Hf0.5Zr0.5O2 with the monoclinic P21/c structure, Mg acceptors on 3.12% of the cation sublattice, O-site vacancies (1.56%) providing charge compensation, in-plane cell vectors of the polar phase's (111) plane scaled by 0% biaxial strain, own orientation of lowest energy, one special quasi-random Zr16Hf15MgO63 cell / r2SCAN+rVV10 (remark: not checked against measurements; the monoclinic phase is strongly distorted) / minimum pseudocubic lattice parameter: 5.069 Å / intermediate pseudocubic lattice parameter: 5.174 Å / maximum pseudocubic lattice parameter: 5.383 Å
monoclinic (P21/c) Hf0.5Zr0.5O2 with Te on 12.5% of the cation sites, stress-free, one quasi-random Hf14Zr14Te4O64 cell / HSE (remark: not checked against measurements) / minimum pseudocubic lattice parameter: 5.179 Å / intermediate pseudocubic lattice parameter: 5.194 Å / maximum pseudocubic lattice parameter: 5.372 Å
ZrO2 with the monoclinic P21/c structure, Lu acceptors on 12.5% of the cation sublattice, O-site vacancies (3.12%) providing charge compensation, stress-free, Zr28Lu4O62 SQS supercell, one configuration / r2SCAN+rVV10 (remark: not checked against measurements) / minimum pseudocubic lattice parameter: 5.166 Å / intermediate pseudocubic lattice parameter: 5.240 Å / maximum pseudocubic lattice parameter: 5.299 Å
m-HfO2 (space group P21/c) with substitutional V at 6.25% of cation sites and N at 3.12% of anion sites, stress-free, Hf30V2O62N2 SQS supercell, one configuration / r2SCAN+rVV10 (remark: not checked against measurements) / minimum pseudocubic lattice parameter: 5.088 Å / intermediate pseudocubic lattice parameter: 5.155 Å / maximum pseudocubic lattice parameter: 5.263 Å